Computed values

gahnite (Al2ZnO4) was studied in r2SCAN, where its Debye-averaged speed of sound equals 5.38 km/s, its highest acoustic velocity v_max over all propagation directions equals 9.44 km/s, its slowest speed of sound in any crystal direction equals 3.89 km/s, its characteristic acoustic impedance of the polycrystalline material equals 40.7 MRayl and its Cahill minimum thermal conductivity κ_min at 300 K equals 1.60 W m-1 K-1. tetragonal HfMgN2 (space group No. 141) was studied in r2SCAN, where its Debye-averaged speed of sound equals 4.70 km/s, its highest acoustic velocity v_max over all propagation directions equals 7.44 km/s, its slowest speed of sound in any crystal direction equals 3.67 km/s, its characteristic acoustic impedance of the polycrystalline material equals 59.8 MRayl and its Cahill minimum thermal conductivity κ_min at 300 K equals 1.37 W m-1 K-1.